Pb<sub>3</sub>Hg<sub>2</sub>S<sub>5</sub> (space group R3m) was studied in r2SCAN+rVV10, where its effective mass of electrons equals 0.22 m_e.
CrIn2TeO8 (space group Cmmm, #65) was studied in DFT-r2SCAN, where its formation enthalpy equals -1.67 eV per atom.
FeCo<sub>2</sub>B (space group Pnma) was studied in DFT-r2SCAN, where its N(E) within ~0.4 eV of E<sub>F</sub> equals 0.686 states/eV per atom, its electron spin polarization in an energy window around E<sub>F</sub> equals -59.86 % and its maximum spin magnetic moment on a single atom equals 2.747 Bohr magnetons.
Within DFT-PBEsol, Rb2KHg3Bi2 (space group R-3m) is found to have an average volume per atom of 34.6 Å^3/atom.
CoV (space group Pm-3m) (-0.5% [110] uniaxial strain) was studied in PBEsol+SOC, where its magnetization M equals 0.91 Bohr magnetons per atom.
ScSe<sub>2</sub> (space group Pmmn) was studied in DFT-r2SCAN, where its formation enthalpy equals -1.45 eV per atom.
Within DFT-PBEsol, MoPd5 (space group P-62m) (remark: without LO-TO splitting) is found to have a highest phonon wavenumber at q = 0 (without LO–TO splitting) of 234 cm^-1.
Within DFT-r2SCAN, InO (space group Immm) is found to have a bulk modulus of 96 GPa.
In the lab, unstrained MnSe (Fm-3m) shows a refractive index of 2.83 (long-wavelength limit, n infinity). Within HSE06+BSE, manganese monoselenide (space group P-3m1) ((0001) in-plane biaxial strain of +1%) is found to have a reflectance R at λ = 589 nm of 20.82 % and a refractive index at 589 nm of 2.678.
When GeSb4Te7 (amorphous) is measured, the optical gap is 0.5 eV (film, optical transmission). Within rev-vdW-DF2, hexagonal GST147 (space group P-3m1) ([0001]–[1-100] shear strain: +4.5%) (remark: doubtful: the gap is so narrow that the bands may be crossed or inverted) is found to have a calculated E<sub>gap</sub> of 0.07 eV.
Within DFT-HSE06, Ca<sub>3</sub>MgFe<sub>2</sub>O<sub>9</sub> (space group P-3m1) is found to have a density of 4.157 g/cm^3, a mean nearest-neighbor separation of 1.968 angstrom, a unit-cell parameter a of 5.295 angstrom, a lattice parameter c of 6.585 angstrom and an average distance from the Ca site to its 12 nearest neighbors of 2.663 angstrom.
BaLaNiRuO<sub>6</sub> (space group I-4) was studied in DFT-PBEsol (remark: doubtful: a missing or small moment may come from starting with too little spin, or none), where its formation enthalpy equals -2.03 eV per atom.
Within DFT (LDA), Al<sub>3</sub>In<sub>2</sub>N<sub>5</sub> (space group Immm) (remark: doubtful) is found to have a hole effective mass m<sub>h</sub>* harmonically averaged over directions of 0.584 m_e.
Experiment gives SiS2 (Ibam) a formation enthalpy of -250.6 kJ/mol (298 K). silicon(IV) sulfide (space group I4/mcm) was studied in r2SCAN+D3(BJ), where its formation enthalpy equals -0.81 eV per atom.
dipotassium trisulfide (space group Cmc2<sub>1</sub>) (uniaxially strained by +2.4% along [100], zero transverse strain) was studied in evGW0@r2SCAN, where its calculated minimum direct band gap equals 3.529 eV.
Mg<sub>3</sub>ZnO<sub>4</sub> (space group Pmmm) ((100) in-plane biaxial strain of +2%) was studied in GW (G0W0 from PBE), where its calculated minimum direct band gap equals 5.282 eV.
ScGeNO<sub>2</sub> (space group I2<sub>1</sub>2<sub>1</sub>2<sub>1</sub>) was studied in DFT-r2SCAN, where its hole effective mass m<sub>h</sub>* harmonically averaged over directions equals 1.329 m_e.
K2CaBr4 (space group I4/mmm) (on the lattice of Rb2CaBr4) was studied in DFT-HSE06, where its effective mass of electrons equals 0.41 m_e.
Within DFT-HSE06, K2MnF4 (space group I4/mmm) is found to have a calculated E<sub>gap</sub> of 3.78 eV.
Nb<sub>3</sub>TiC<sub>2</sub>Sn<sub>2</sub> (space group P3m1) was studied in DFT (LDA), where its N(E) within ~0.2 eV of E<sub>F</sub> equals 0.517 states/eV per atom.
Within DFT-HSE06, MgAuSb (space group F-43m) ((001) in-plane biaxial strain of +1%) is found to have a N(E) within ~0.2 eV of E<sub>F</sub> of 0.101 states/eV per atom, an E<sub>strained</sub> − E<sub>unstrained</sub> of 1.221 meV atom⁻¹ and an average in-plane stress (tensile positive) of 0.870 GPa.
Within optB88-vdW, Fe2Co2Cu5Au3 (space group Cm) is found to have a N(E) within ~0.4 eV of E<sub>F</sub> of 0.632 states/eV per atom, an electron spin polarization in an energy window around E<sub>F</sub> of -52.13 % and a maximum spin magnetic moment on a single atom of 2.746 Bohr magnetons.
In the lab, unstrained HgSe (F-43m) shows a band gap of 0.0 eV (zero-gap material). Within TASK, cinnabar-type mercury(II) selenide (lattice fixed to that of HgS) is found to have a calculated E<sub>gap</sub> of 1.16 eV.
Within DFT-PBEsol, TiIrO<sub>4</sub> (space group Pmmm) is found to have a bulk modulus of 265 GPa.